| crystal | symmetry | functional | remark | heat of formation [eV atom⁻¹] |
|---|---|---|---|---|
| La4N2O3 | C2/m | HSE06 hybrid DFT | - | -2.54 |
| RbInSeS | P2/m | DFT (PBEsol) | - | -0.86 |
| TaPt2Se3Te3 | Cm | SOGGA | doubtful: it includes the strain energy of another functional's geometry | -0.33 |
| Ba3SiS5 | P-43m | DFT (PBEsol) | - | -1.68 |
| AgCuGa2TeSe3 | P1 | r2SCAN meta-GGA | - | -0.48 |
| MnNi2S6 | C2/m | rVV10 | - | -0.46 |
| Hf3ZrTi2Ge3 | Amm2 | rVV10 | doubtful: it includes the strain energy of another functional's geometry | -0.58 |
| Ca2Al2SiGeO8F2 | C2 | SevenNet-l3i5 (machine-learned potential) | - | -2.93 |